Simulation summary

compound	system	functional	P 3p weight in the excess-electron MO of the relaxed anion [%]	F 2p weight in the excess-electron MO of the relaxed anion [%]	Cr 3d weight in the excess-electron MO of the relaxed anion [%]	P 3s weight in the excess-electron MO of the relaxed anion [%]	excess-electron orbital weight outside the occupied free-atom shells (relaxed anion) [%]	excess-electron orbital RMS radius (optimised anion) [angstrom]
gaseous Cr(CO)5(PF3)	name: pentacarbonyl(trifluorophosphine)chromium	ωB97M-V//ωB97X-D3(BJ)	51	20	10	7	4	1.9